According to r2SCAN on PBEsol geometries, randomly placed Mo atoms on Al sites in Al in Fm-3m (2.9 per 100 lattice sites) has a rough proportion of the projected density of states (PDOS) at the Fermi energy due to aluminum of 72 % and a rough proportion of the projected density of states (PDOS) at the Fermi energy due to molybdenum of 28 %.
According to rev-vdW-DF2, adsorbed CH3CH2I on a ruthenium (0001) surface already covered with 1.3 ethylbenzene molecules per square nanometer (1.59 nm² cell, PhEt: ethylbenzene) (remark: this method missed its lab check on clean surfaces) has an adsorption energy E_ads (negative = bound) of -1.23 eV.
At the HSE06-D3(BJ)//r2SCAN+rVV10 level, the reaction O-Al(iBu)2* + NH3 → O-Al(iBu)(NH2)* + isobutane (co-reactant's ligand exchange; following O-H* + Al(iBu)3 → O-Al(iBu)2* + isobutane; the grafted Al is bonded to one O and one OH of the surface) on hydroxylated α-cristobalite SiO2(101) (single silanols, 4.9 OH/nm²) (1.63 nm² cell) (remark: not checked against measurements) shows an energy of reaction ΔE_r (reactants and products both separated) of -0.48 eV, a final-state energy with the by-product desorbed, referenced to the isolated reactants (best site found) of -1.15 eV, an energy of the adsorbed products relative to the separated reactants, prior to desorption of -0.76 eV and an energy of desorption of the volatile reaction product of 0.28 eV.
At the r2SCAN+rVV10 level, a surface Ge atom (bonded to O and 2 Ge, and to O of the adsorbate; 1.6 Å below the adsorbate-free surface's top heavy atom) beside reacted N2O (split into N2 (with no bond to the surface) and O (on Ge)) on Ge(100)-(2×1), with one OH and one H on each dimer, and every OH on the same side of the row (coverage 0.78 per nm²) (remark: other products may be lower) shows a d_Ge-O of 1.78 angstrom, a d(Ge–Ge) of 2.44 angstrom and a surface–adsorbate Ge–O bond length of 1.79 angstrom.